Q: What does GGA-PBE give for a (0001)-oriented nickel subsulfide surface in R32, No. 155 (7.0 Å film)?
A: The density of states within about 0.2 eV of the Fermi level is 1.084 states/eV per atom.

Task: estimate the r²SCAN result for the (0001) surface plane of Hg-Sn compound HgSn3 in P63/mmc, No. 194 (11.0 Å film).
Answer: work function 4.27 eV

Q: What does GGA-PBEsol give for a neutral Al vacancy (site 4 of 4) in InAl2N3 in P3m1 (36-atom cell, from the pure elements)?
A: The formation energy is 8.74 eV.

Task: estimate the AM05 result for a Bi dopant on a Ge site (Bi_Ge) in GeSi9 in R3m, No. 160 (1 in 4) (remark: doubtful: it includes the strain energy of another functional's geometry).
Answer: substitution energy 1.61 eV

Task: estimate the PW91 result for the (010) surface plane of Ba2LaNbO6 (barium lanthanum niobium oxide) in C2/m, No. 12 (12.3 Å film).
Answer: electron affinity 2.55 eV

Q: What does LDA give for hexagonal close-packed rhenium (remark: doubtful)?
A: The mean Fermi velocity is 5.238 10⁵ m/s.

Q: What does HSEsol give for a sheet of Bi2Sb2Se3Te3?
A: The calculated widest gap near the Fermi level is 1.245 eV and the calculated gap between filled and empty levels is 1.245 eV.

Q: What does GGA-PBEsol give for the (110) surface plane of Cs2PtH6 (cesium platinum hydride) in Fm-3m, No. 225 (12.5 Å film)?
A: The ionization energy is 5.17 eV.

Task: estimate the PW91 result for LaYZr2O7 in Imma.
Answer: mean electron effective mass 0.80 m_e

Q: What does r²SCAN give for a neutral S-on-Se antisite defect (S_Se) in CdZn2Hg3S3Se3 in P31m, No. 157 (36-atom cell, from the pure elements)?
A: The formation energy is -0.10 eV.

Q: What does PBEsol+U give for a Cu dopant on a Mg site (Cu_Mg) (next to 2 As and 3 Br) in Mg4AsBr3Cl2 in P-62m, No. 189 (25% Cu)?
A: The calculated gap between filled and empty levels is 0.000 eV.

Task: estimate the GGA-PBE result for the (010) surface plane of CsRbLu2Se4 (cesium rubidium lutetium selenide) in C2/m, No. 12 (10.4 Å film).
Answer: mean distance to the nearest neighbour 2.941 Å, distance between the film's outermost nuclei 9.713 Å and shortest distance between two atoms 2.665 Å

Q: What does GGA-PBEsol give for Pb2ZrHfO6 (lead zirconium hafnium oxide) in I4/m, No. 87?
A: The calculated band gap is 2.09 eV.

Task: estimate the r²SCAN result for Ru2Si in Pnma.
Answer: density of states within about 0.4 eV of the Fermi level 0.736 states/eV per atom

Task: estimate the revPBE result for the (010) surface of YCoC2 in Amm2 (9.0 Å film) (remark: doubtful).
Answer: density of states within about 0.2 eV of the Fermi level 0.377 states/eV per atom

Task: estimate the r²SCAN result for Hf2TiSnO8 in Immm (remark: doubtful: it includes the strain energy of another functional's geometry).
Answer: formation energy -3.23 eV/atom

Q: What does r2SCAN+rVV10 give for NbSe2 in P63/mmc?
A: The formation energy is -0.97 eV/atom.

Task: estimate the GGA-PBE result for the (100) surface of NbGa3 in I4/mmm (5.7 Å film).
Answer: density of states within about 0.2 eV of the Fermi level 0.747 states/eV per atom

Task: estimate the GGA-PBE result for Hf3TiN4 in R-3m.
Answer: lattice constant a 3.172 Å and lattice constant c 30.91 Å

Task: estimate the WC result for neutral H at an interstitial site (H_i) in Al4InP3As2 in Cm, No. 8 (30-atom cell).
Answer: calculated widest gap near the Fermi level 0.751 eV and calculated gap between filled and empty levels 0.000 eV

Q: What does MACE-MPA-0 (machine-learned potential) give for CuSc3S3TeSe in P-6, No. 174?
A: The shear modulus (Hill average) is 4.69 GPa, the Young's modulus (Hill average) is 13.49 GPa, the highest zone-centre vibration of the computed cell is 348.4 cm⁻¹, the energy of mixing from Sc3CuS3Se2 and Sc3CuS3Te2 in the P-62m structure is -9.446 meV/atom and the Poisson's ratio (Hill average) is 0.439.

Q: What does r2SCAN+D3(BJ) give for a N dopant on an O site (N_O) (4-fold site) in hexagonal lanthanum oxide (1 in 18) (remark: doubtful: it includes the strain energy of another functional's geometry)?
A: The substitution energy is 5.94 eV.

Task: estimate the GGA-PBEsol result for a Bi dopant on a Cd site (Bi_Cd) in CdZnO2 (cadmium zinc oxide) in P3m1, No. 156 (1 in 9).
Answer: substitution energy 0.24 eV

Task: estimate the GGA-PBE result for the (001) surface plane of SrPtSi (strontium platinum silicide) in P213, No. 198 (9.8 Å film).
Answer: density of states within about 0.2 eV of the Fermi level 0.537 states/eV per atom